Simulation summary

| Crystal | Space group | System | Method | Remark | Surface energy [J/m2] |
|---|---|---|---|---|---|
| Y2CuGa (110) surface | Fm-3m | t_film = 9.9 Å | mBEEF | doubtful: it includes the strain energy of another functional's geometry | 1.09 |
| Cd3Zn2S3Te2 | I-4m2 | (100) surface, 4.2 Å film | DFT (LDA) | doubtful: it includes the strain energy of another functional's geometry | 0.37 |
| ScHfP2 | R-3m | (10-10) surface, 10.6 Å film | DFT-HSE06 | doubtful: it includes the strain energy of another functional's geometry | 2.12 |
| Nb3Si2 | P4/mbm | (101) surface, 10.8 Å film | DFT-r2SCAN | - | 2.56 |
| CoSn4 (100) surface | P4/nbm | t_film = 12.4 Å | DFT-PBEsol | - | 0.99 |
| HgZn4Te5 (100) surface | Imm2 | t_film = 8.7 Å | MACE-MPA-0+D3(BJ) (machine-learned potential) | - | 0.36 |
| FeNiGe | P63/mmc | (11-20) surface, 8.0 Å film | DFT-r2SCAN | not the ground state | 1.30 |
| Nb2VW (110) surface | Fm-3m | t_film = 6.7 Å | DFT-PBEsol | - | 2.72 |
| Ir5Pt (010) surface | Cmmm | t_film = 11.6 Å | DFT-r2SCAN | - | 3.36 |
| La2Ni2GeSi (11-20) surface | P-6m2 | t_film = 8.1 Å | DFT-HSE06 | doubtful: it includes the strain energy of another functional's geometry | 1.37 |
| NbCu2 | P63/mmc | (10-10) surface, 4.2 Å film | PET-MAD-S 1.6 (machine-learned potential) | - | 2.06 |
| TlInF3 (100) surface | I4/mmm | t_film = 4.3 Å | DFT-r2SCAN | - | 0.27 |
| Pt2Pd2Ni5 (001) surface | C2/m | t_film = 11.0 Å | DFT-HSE06 | doubtful: it includes the strain energy of another functional's geometry | 1.50 |
| Ag3ZnIn3 (0001) surface | P63/mmc | t_film = 6.7 Å | DFT-PBEsol | - | 0.85 |
| NbPd | C2/m | (100) surface, 13.6 Å film | PET-MAD-S 1.6 (machine-learned potential) | - | 2.07 |
| Mg2Ag3In | Cmmm | (010) surface, 20.8 Å film | HSEsol | doubtful: it includes the strain energy of another functional's geometry | 0.85 |
| Sc4SnC2Se (11-20) surface | P-6m2 | t_film = 3.4 Å | PET-MAD-S 1.6 (machine-learned potential) | - | 1.20 |
| Ba4AsP (101) surface | P4/mmm | t_film = 4.4 Å | DFT-PBEsol | - | 0.42 |
| NaO3Cl (110) surface | P213 | t_film = 9.3 Å | HISS | doubtful: it includes the strain energy of another functional's geometry | 0.25 |
| YNiAl3 (010) surface | Pnma | t_film = 6.0 Å | DFT-PBEsol | - | 1.66 |
| Ba2HgAsBi (100) surface | Cmc21 | t_film = 4.8 Å | DFT-r2SCAN | - | 0.54 |
| AgInSn | R3m | (11-20) surface, 5.0 Å film | DFT-r2SCAN | - | 0.42 |
| Ti2WB2 (100) surface | P4/mbm | t_film = 12.0 Å | PET-OMat-S (machine-learned potential) | - | 3.27 |
| RhPt2Cu8 (001) surface | C2/m | t_film = 11.1 Å | vdW-DF-C09 | doubtful: it includes the strain energy of another functional's geometry | 2.53 |
| TiNi2Si6 (10-10) surface | P-3m1 | t_film = 9.6 Å | DFT-r2SCAN | - | 1.53 |
| Sc3Se2S | Immm | (100) surface, 9.4 Å film | DFT (LDA) | doubtful: it includes the strain energy of another functional's geometry | 1.14 |
| InGaAs2 | P-4m2 | (100) surface, 14.5 Å film | HISS | doubtful: it includes the strain energy of another functional's geometry | 0.65 |
| Ga4AlAs5 (010) surface | Cm | t_film = 6.0 Å | DFT-r2SCAN | - | 0.79 |
| MgLaZnIn | F-43m | (110) surface, 7.7 Å film | DFT-r2SCAN | - | 0.81 |
| RhCo4 (001) surface | I4/mmm | t_film = 8.7 Å | PET-OMat-S (machine-learned potential) | - | 2.61 |
| WCo5Pt6 (010) surface | Cmmm | t_film = 17.0 Å | EAM (force field) | - | 2.32 |
| CsNa2Bi (10-11) surface | P-3m1 | t_film = 8.9 Å | sX-LDA | doubtful: it includes the strain energy of another functional's geometry | 0.31 |